Simulation summary

Er7In9O24 (R-3) | r²SCAN | Fröhlich coupling constant for electrons: 1.27 | large electron polaron binding energy: 89.9 meV | Fröhlich polaron mass for electrons: 0.397 m_e | mean LO-phonon energy ELO: 70 meV | high-frequency relative permittivity used in polaron modelling: 4.03 | zero-frequency permittivity ε(0) used in polaron modelling: 11.5
SrAl2O4 (C2) | r²SCAN | Fröhlich coupling constant for electrons: 3.21 | large electron polaron binding energy: 157.6 meV | Fröhlich polaron mass for electrons: 0.870 m_e | mean LO-phonon energy ELO: 47 meV | high-frequency relative permittivity used in polaron modelling: 2.75 | zero-frequency permittivity ε(0) used in polaron modelling: 10.6
ErGaO3 (P63cm) | r²SCAN | Fröhlich coupling constant for electrons: 1.49 | large electron polaron binding energy: 110.3 meV | Fröhlich polaron mass for electrons: 0.509 m_e | mean LO-phonon energy ELO: 73 meV | high-frequency relative permittivity used in polaron modelling: 3.89 | zero-frequency permittivity ε(0) used in polaron modelling: 12.0